First-principles data

amorphous In-Ga-Zn oxide (In:Ga:Zn = 1:3:2), Zn atom (neighbours O at 1.93, 1.99, 1.99, 2.12 and 2.45 Å; nearest metal Zn at 2.86 Å; 5.49 Å from the defect) at an O vacancy holding one H (charge 0; as H on metal; the missing O was bonded to 1 In and 3 Ga; nearest metals Ga at 1.7 Å, In at 2.2 Å, Ga at 2.3 Å, Ga at 2.4 Å and Ga at 3.0 Å) | LAK on r2SCAN geometries (remark: not checked against measurements; a learned potential made the glass; the isotropic part lacks core polarization; this form is never the stable one in HSE06) | isotropic ⁶⁷Zn hyperfine coupling: 7.3 MHz | principal ⁶⁷Zn hyperfine value (smallest in size): 6.7 MHz | principal ⁶⁷Zn hyperfine value (middle in size): 6.8 MHz | principal ⁶⁷Zn hyperfine value (largest in size): 8.4 MHz
a-SiO₂ (4.1 OH/nm²), band of the Si-O stretch of OH bonded to Si (mixed with the motion of the slab's own bonds; bend of OH bonded to Si; one mode per cell) at the reacting site after the step O-H* + O-SiCl3* → (O)2SiCl2* + HCl (earlier: SiCl4 binds at O-H and loses Cl as HCl), 1.5 nm² surface cell | r2SCAN+rVV10 (remark: such values missed their lab check in r2SCAN+rVV10; one small patch, and a learned potential made the glass; the product may have lower forms) | harmonic wavenumber: 1025 cm-1 | harmonic wavenumber with D in place of H: 997 cm-1
low-density a-InGaZnO₄ model with ρ = 5.53 g·cm⁻³, In atom (bonded to 4 O and 1 H; to 6 O without the defect; 1.82 Å from the defect) at an O vacancy holding one H (charge +1; as H on metal; the missing O was bonded to 3 In and 1 Zn; nearest metals In at 1.8 Å, In at 2.5 Å, In at 2.8 Å, In at 2.9 Å and Zn at 3.0 Å) | LAK on r2SCAN geometries (remark: such values missed their lab check, which had only other elements; a learned potential made the glass) | quadrupole coupling C_Q of ¹¹⁵In: 204 MHz
interstitial H near the interface of nitrided SiO2 on 4H-SiC(11-20), 6.8 Å into the 4H-SiC from interface 2, bonded to 1 C at charge +1, bonded to 4 Si at charge -1 | r²SCAN (remark: one site in one model; the same calculation in HSE06 missed its lab check) | transition level above valence band of 4H-SiC (+1/-1): 1.38 eV
[Ce(NH₃)(H₂O)₈]⁴⁺(aq), tricapped trigonal prismatic, singlet | B3LYP-D4/C-PCM with no outer waters | bond length from Ce to ammonia: 2.510 Å | shortest bond length from Ce to water: 2.435 Å | longest bond length from Ce to water: 2.468 Å
In-Ga-Zn oxide (amorphous, 4:2:3 metal atomic ratio), In atom (bonded to 5 O at 2.09 to 2.24 Å), melt-quench model no. 4, without defects | r²SCAN (remark: such values missed their lab check, which had only other elements; a learned potential made the glass) | quadrupole coupling C_Q of ¹¹⁵In: 228 MHz | field-gradient asymmetry η: 0.89
the reaction H2* → 2 H* on Rh(111) precovered with 2.0 CH2CHCH2 per nm², 1.01 nm² cell | RPBE//rev-vdW-DF2 (remark: it may split as it lands) | activation barrier from the adsorbed reactant: 0.01 eV
bare (100) face of TiN, reaction [C6H13S]* + Ru(EtCp)2 → EtCp* + [C6H13S]Ru(EtCp) (Ru(EtCp)2 = bis(ethylcyclopentadienyl)ruthenium) at a full inhibitor layer of hexanethiol (bound by HexSH → C6H13S* + ½ H2; 5.6 per nm²), in-plane cell area 1.78 nm², pressure of the gas 10 Pa | transition-state theory on optB88-vdW//r2SCAN+rVV10 (remark: not checked against measurements; a surface atom is drawn up, over an unknown barrier; from a constrained structure, not a true saddle; its electronic state is in doubt; the final products' energy is unknown; with estimated vibrations) | log10 of the net rate per site in s⁻¹, ignoring competing reactions (150 °C): -120.6 | log10 of the net rate per site in s⁻¹, ignoring competing reactions (250 °C): -97.7 | log10 of the net rate per site in s⁻¹, ignoring competing reactions (350 °C): -82.2
Ca₃Zr₂O₇ (Ruddlesden-Popper), (001) film at +2% biaxial strain, space group Cmc21 | PBEsol (remark: not checked against measurements) | lowest zone-center optical phonon (24-atom cell, no LO-TO splitting): 85 cm-1 | highest zone-center optical phonon (24-atom cell, no LO-TO splitting): 718 cm-1
wurtzite GaN with Lu on 16.7% of the cation sites, (0001) film at +2% biaxial strain, one quasi-random Ga40Lu8N48 cell | r²SCAN (remark: not checked against measurements) | lattice constant a: 3.338 Å | lattice constant c: 5.162 Å
C substituting for Se in freestanding pentagonal-structured monolayer PdSe₂ | HSE06 (remark: a charge is only barely stable) | most stable charge with Fermi level in mid gap: 0.00 e | highest stable charge: 0.00 e | lowest stable charge: -1 e
In-Ga-Zn oxide (amorphous, 1:2:1 metal atomic ratio), O atom (bonded to 1 In, 1 Ga and 1 Zn; 3.09 Å from the defect) at an O vacancy (charge 0; the missing O was bonded to 1 In, 2 Ga and 1 Zn; nearest metals Ga at 1.6 Å, In at 1.7 Å, Ga at 2.1 Å, Zn at 2.5 Å and Zn at 3.6 Å) | LAK on r2SCAN geometries (remark: such values missed their lab check; a learned potential made the glass) | quadrupole coupling C_Q of ¹⁷O: 4.17 MHz
interstitial C at the Σ75 (3 4̄ 0)/(2 1̄1 10) 52.2° asymmetric grain boundary in CsCl-type NiAl, rank 3 among 108 sites, lowest MLIP energy first, solute density 0.81 nm⁻² | r2SCAN + Landauer transport (remark: this method missed its lab check on pure metals' clean boundaries; may depend on the cell's size; may not be converged) | specific resistance added to the clean boundary's: 0.021 fΩ m² | specific resistance: 0.743 fΩ m² | mean electron reflection probability (incident from the (3 -4 0) grain): 43.1 % | mean electron reflection probability (incident from the (2 -11 10) grain): 43.6 % | Landauer conductance per area: 0.5835 ×10¹⁵ S/m²
ilmenite-type CaGeO3, stress-free | r2SCAN+rVV10 (remark: not checked against measurements; the ilmenite-type cell's phonons weren't tested) | energy relative to the perovskite phase: 154.0 meV per formula unit
splitting of chemisorbed (CH₃)₃CNH₂ into adsorbed (CH₃)₃CNH and a hydrogen adatom on Si-terminated WSi₂(112) with the tetragonal structure | harmonic transition-state theory on r2SCAN+rVV10//rev-vdW-DF2 (remark: the same calculation in rev-vdW-DF2 missed its lab check on barriers) | log10 of the forward rate constant in s⁻¹ (200 °C): 3.4 | log10 of the forward rate constant in s⁻¹ (300 °C): 5.1 | log10 of the forward rate constant in s⁻¹ (400 °C): 6.3 | log10 of the backward rate constant in s⁻¹ (300 °C, per site at unit coverages): -0.8 | log10 of the reaction probability per collision from the gas (300 °C): -0.1
bixbyite indium sesquioxide, Sb incorporated on the In sublattice (Sb_In), In(S₆) site, q = +2, without phonon-carrier scattering, n_def = 1e20 cm⁻³ | r2SCAN + T-matrix and Boltzmann transport (remark: this method missed its lab check on dopants that give free carriers; the defect's scattering is probably a little low) | reduction of the lattice thermal conductivity at 300 K: 4.5 % | added thermal resistivity at 300 K: 3.5 m K/kW